Simulation summary

* Si (silicon), substitutional Se atom (SeSi), charge +1, spin 1/2, about Td symmetry, nucleus: Si with 3 Si at 2.34 Å and 1 Se at 2.53 Å, with the most spin, mean of 4 alike: DD-PBE0 on HSE06 geometries (remark: the isotropic part lacks core polarization) isotropic ²⁹Si hyperfine parameter A_iso -18.8 MHz, anisotropic HF interaction constant b for ²⁹Si (defined by A∥ = a + 2b) -12.1 MHz